Crystal, Symmetry, System, Functional, Remark, Surface energy per unit area [J/m²]
YScCu, P4/nmm, "(100) surface, 11.1 Å film", DFT (PBEsol), -, 1.33
BaCu2Al, R-3m, "(10-10) surface, 12.3 Å film", DFT (PBEsol), -, 1.13
(100)-oriented CuIn surface, "I4/m, #87", 9.4-Å-thick slab, SevenNet-0 (machine-learned potential), -, 0.70
(001)-oriented Pt2Cu surface, "Pnma, #62", 16.2-Å-thick slab, PET-OMAD-S (machine-learned potential), -, 1.86
(10-10)-oriented Nb2PtGa3 surface, "P63/mmc, #194", 13.4-Å-thick slab, BEEF-vdW, doubtful: it includes the strain energy of another functional's geometry, 1.63
CaYSeS, R3m, "(11-20) surface, 5.9 Å film", DFT (PBEsol), -, 1.06
(010)-oriented Cs2SrPb2Se4 surface, "C2/m, #12", 8.6-Å-thick slab, DFT (PBEsol), -, 0.36
CaMgTaN3, P21/m, "(001) surface, 7.7 Å film", BEEF-vdW, doubtful: it includes the strain energy of another functional's geometry, 1.69
(100)-oriented ScAlGe surface, "C2/m, #12", 12.3-Å-thick slab, DFT (PBEsol), -, 1.15
(001)-oriented Hf2CoN2 surface, "I4/mmm, #139", 17.4-Å-thick slab, rMS-RPBEl, doubtful: it includes the strain energy of another functional's geometry, 1.30
(10-10)-oriented CoNiAs surface, "P-62m, #189", 20.8-Å-thick slab, DFT (r2SCAN), -, 1.55
(110)-oriented KO surface, "Cmce, #64", 4.8-Å-thick slab, hybrid DFT (HSE06), -, 0.33